DFT results

## AuPt5V4 in P4/mmm
r²SCAN results
V–Pt nearest-neighbor distance: 2.64 Å
minimum Au–Au interatomic distance: 2.73 Å
minimum Pt–Pt interatomic distance: 2.73 Å

## AuCuO2 in R-3m
r²SCAN results
formation energy per atom: -0.5 eV atom⁻¹

## NiMgY4 in F-43m
r²SCAN results
calculated E_gap: 0.0 eV

## CaScMg2 in P4/mmm
r²SCAN results
average QTAIM charge of Ca: 1.20 e
average QTAIM charge of Sc: 0.77 e
average QTAIM charge of Mg: -0.99 e

## HoSrRbBr6 in P-31c
r2SCAN+rVV10 results
me*: 5.10 m_e

## Sc5Zn in C2/m
r²SCAN results
ħω_p: 1.82 eV
root mean square (RMS) electron velocity on the Fermi surface: 1.75 ×10⁵ m/s
ρλ: 28.6 ×10⁻¹⁶ Ω m²
smallest intraband plasma frequency: 1.09 eV
maximum plasma frequency: 2.34 eV
product of resistivity and electron mean free path along the most favourable axis: 18.5 ×10⁻¹⁶ Ω m²

## Sn2FeZnO6 in P1
r2SCAN+U results
electron m* at 12° relative to [1−11]: 0.25 m_e
electron mass transverse to that direction: 0.26 m_e

## SrOsCl6 in R-3m
r2SCAN+rVV10 results
critical temperature for antiferromagnetic order: 41 K
magnetic ordering temperature in the mean-field approximation: 60 K
asymptotic Curie temperature: -84 K
magnon bandwidth: 16 meV
spin-wave velocity along the fastest direction: 8.9 km/s
lowest spin-wave speed c_min: 6.5 km/s

## PbRb2GeI6 in Fm-3m
r2SCAN shifted to the HSE06 gap with spin–orbit coupling results
optical absorption coefficient for vertical transitions at a wavelength of 589 nm: 20 per μm
photovoltaic efficiency limit of a 0.5 μm film from direct optical transitions: 8.5 %

## MoHg3F6 in C2/m
r2SCAN+U+rVV10 results
saturation magnetization: 0.071 T
spin polarization at EF: 7 %

## Ac2NaCsO4 in Cmcm
r²SCAN results
volume per atom: 21 Å^3/atom

## In2ZnSe3S in P1
r2SCAN+rVV10 results
average QTAIM charge of Zn: 0.84 e
average QTAIM charge of In: 1.17 e
average QTAIM charge of Se: -0.76 e
average QTAIM charge of S: -0.91 e

## PdRh6Co in C2/m
r²SCAN results
average QTAIM charge of Co: 0.49 e
average QTAIM charge of Rh: -0.07 e
average QTAIM charge of Pd: -0.10 e

## Pd5Hf in C2/m
r²SCAN results
electronic density of states N(EF) with SO coupling: 0.36 per eV per atom

## Mn2BaAsP in I4mm
r²SCAN results
E above hull: 3 meV atom⁻¹
E_coh: 3.97 eV atom⁻¹
density: 5.25 g cm⁻³

## Ba5La3Te8 in R-3m
r2SCAN+rVV10 results
colour parameter L*: 44
CIELAB a*: -1
CIE b*: -17
CIELAB chroma C*: 17